First-principles data

r²SCAN gives alpha-La<sub>2</sub>W<sub>2</sub>O<sub>9</sub> a hydrostatic bulk modulus of 97.6 GPa.
r²SCAN gives KGaPH [P3m1] a hydrostatic bulk modulus of 36.3 GPa.
r²SCAN+rVV10 predicts that ScTaS<sub>4</sub> [P2/m] has a hydrostatic bulk modulus of 30.8 GPa.
r²SCAN predicts that hexagonal nickel(II) telluride has a hydrostatic bulk modulus of 55.3 GPa. In experiments on NiTe (P63/mmc), the bulk modulus is 103 GPa.
r²SCAN predicts that Bi<sub>2</sub>Si<sub>2</sub>O<sub>7</sub> [C2/m] has a hydrostatic bulk modulus of 96.2 GPa.
r²SCAN+rVV10 predicts that Tm<sub>2</sub>Te<sub>3</sub> (thulium(III) telluride) [Fddd] has a hydrostatic bulk modulus of 38.4 GPa.
r²SCAN predicts that RbNa<sub>2</sub>AuO<sub>2</sub> [Pnnm] has a hydrostatic bulk modulus of 32.4 GPa.
r²SCAN gives Y<sub>2</sub>ZnO<sub>4</sub> [C2/m] a hydrostatic bulk modulus of 123 GPa.
r²SCAN gives Ag2PS3 [P212121] a hydrostatic bulk modulus of 33.7 GPa.
r²SCAN gives Ba2PtAl2 [R-3m] a hydrostatic bulk modulus of 23.7 GPa.
r²SCAN gives aluminum phosphate-31 [R-3] a hydrostatic bulk modulus of 18.5 GPa. In the lab, AlPO4 (berlinite, P3121) shows a bulk modulus of 29.3 GPa (single crystal, 298 K, adiabatic).
r²SCAN+rVV10 gives HfZr<sub>2</sub>Se<sub>6</sub> [P-3m1] a hydrostatic bulk modulus of 28.9 GPa.
r²SCAN predicts that Ba2Ag3Ga [Imm2] has a hydrostatic bulk modulus of 35.1 GPa.
r²SCAN predicts that La<sub>5</sub>Ni<sub>2</sub>Ag [I4/mcm] has a hydrostatic bulk modulus of 42.9 GPa.
r²SCAN predicts that Sr<sub>2</sub>LaTaN<sub>4</sub> [Pmn2<sub>1</sub>] has a hydrostatic bulk modulus of 80.7 GPa.
r²SCAN predicts that PN<sub>2</sub>H (phospham) [P2<sub>1</sub>2<sub>1</sub>2<sub>1</sub>] has a hydrostatic bulk modulus of 61.7 GPa.
r²SCAN predicts that Y9Al3N2 [P-3m1] has a hydrostatic bulk modulus of 69.7 GPa.
r²SCAN predicts that Ti<sub>2</sub>IrPdGa<sub>2</sub> [P-6m2] has a hydrostatic bulk modulus of 153 GPa.
r²SCAN+U predicts that Ba<sub>10</sub>NiTi<sub>8</sub>NbO<sub>30</sub> [I4/mmm] has a hydrostatic bulk modulus of 134 GPa.
r²SCAN predicts that Ba<sub>2</sub>MgO<sub>3</sub> [C2/c] has a hydrostatic bulk modulus of 75.9 GPa.
r²SCAN+rVV10 gives Sr8Sb5I [I-4] a hydrostatic bulk modulus of 33.7 GPa.
r²SCAN+U gives Ni<sub>2</sub>Fe<sub>3</sub>Sn(PO<sub>4</sub>)<sub>6</sub> [R3] a hydrostatic bulk modulus of 129 GPa.
r²SCAN+rVV10 predicts that Ga<sub>2</sub>SeS<sub>2</sub> [I4<sub>1</sub>md] has a hydrostatic bulk modulus of 32.7 GPa.
r²SCAN gives alpha-Ti<sub>2</sub>Se a hydrostatic bulk modulus of 132 GPa.